crystal; case; method; remark; quadrupole coupling constant C_Q of ¹¹⁵In [MHz]; asymmetry parameter η of the electric field gradient tensor
a-InZnO (In:Zn = 5:1); "In atom (with a share of the trapped electrons; neighbours O at 2.13, 2.22, 2.25 and 2.27 Å; nearest metal In at 3.02 Å; 1.81 Å from the defect) at an O vacancy (charge 0; the missing O was bonded to 3 In; nearest metals In at 1.8 Å, In at 1.9 Å, In at 2.2 Å, Zn at 3.4 Å and Zn at 3.5 Å)"; LAK on r2SCAN geometries; "such values missed their lab check, which had only other elements; a learned potential made the glass; it may ionize in a larger cell; includes a lasting rearrangement of the glass"; -158; 0.26
a-InGaO (In:Ga = 2:1); "In atom (with a share of the trapped electrons; neighbours O at 2.20, 2.22, 2.27, 2.30 and 2.44 Å; nearest metal Ga at 2.93 Å; 2.07 Å from the defect) at an O vacancy (charge 0; the missing O was bonded to 1 In and 2 Ga; nearest metals Ga at 1.5 Å, In at 2.1 Å, Ga at 2.1 Å, In at 3.0 Å and In at 3.5 Å)"; HSE06 on r2SCAN geometries; "such values missed their lab check, which had only other elements; a learned potential made the glass"; 172; 0.55
amorphous mixed oxide of indium, gallium and zinc in the atomic proportions 3:2:1; In atom (bonded to 5 O at 2.08 to 2.23 Å), quenched, defect-free, sample ID 5; r2SCAN; "such values missed their lab check, which had only other elements; a learned potential made the glass; the sign means little, as η is near 1"; 223; 0.96
a-InGaZnO₄ at a low density of 5.53 g/cm³; "In atom (bonded to 4 O; to 6 O without the defect; 2.31 Å from the defect) at an O vacancy with one H 3.2 Å away (charge -1; as H on metal; the missing O was bonded to 3 In and 1 Ga; the metals nearest to the vacant site are Zn at 1.4 Å, In at 1.8 Å, In at 2.3 Å, Ga at 3.0 Å and Ga at 3.5 Å)"; r2SCAN; "such values missed their lab check, which had only other elements; a learned potential made the glass; metals trap two of the electrons, and in HSE06 such forms are almost never as stable as charge +1; includes a lasting rearrangement of the glass"; -175; 0.45